Task: estimate the DD-r²SCAN result for an aluminum–germanium defect pair (Al_Zr–Ge_Zr) in m-zirconium oxide (lowest-energy configuration for each charge state) (remark: its two charges lie on unlike sites or axes; not checked against measurements).
Answer: transition level (-1/-3) above E_v 4.42 eV, rate of change with pressure of E_T − E_V for the (-1/-3) level 45 meV/GPa and pressure coefficient of the depth of the (-1/-3) charge transition level below the conduction band edge -43 meV/GPa

Task: estimate the ωB97X-D3(BJ) result for the gas-phase formation of SiBr3CH3 and In(CH3)2Br from SiBr4 and In(CH3)3 via ligand exchange.
Answer: Si–Br interatomic distance for the bond that reacts in the first reactant 2.18 angstrom, Si–Br Mayer bond order in the first reactant (reacting bond) 1.26, atomic charge of Si in the first reactant from Hirshfeld population analysis 0.25 e, length of the reacting In–C bond in the second reactant 2.15 angstrom, Mayer bond order of the second reactant's reacting indium–carbon bond 1.03 and In Hirshfeld charge (reactant 2) 0.60 e

Task: estimate the DFT-HSE06 result for a gallium–tantalum defect pair (Ga_Hf–Ta_Hf) in hafnium zirconate in No. 7 (ordered alloy, lowest-energy configuration for each charge state) (remark: the supercell may bias an open shell's anisotropy; not checked against measurements).
Answer: strain derivative of the defect formation energy, dE_f/dε, for biaxial tension in the (001) plane, q = -1, E_F at the VBM 32 meV/% and dE^f/dε under [100] uniaxial tension, charge state -1, E_F = E_V 9 meV/%

Task: estimate the DFT-r2SCAN result for interstitial Ga near the a-SiO2/a-InGaZnO4 interface in structure model 2 (on the amorphous InGaZnO4 side of interface 2 at 0.9 Å, 5 O neighbours in the +3 state and 3 O + 1 Si in the +1 state) (remark: one site in one model; includes a wider rearrangement of the stack; not converged with the cell's size; an unsure charge correction; its depth differs with its charge; the same calculation in HSE06 missed its lab check).
Answer: disproportionation energy U_eff for 2 D^q → D^(q+1) + D^(q−1), q = +2 -3.77 eV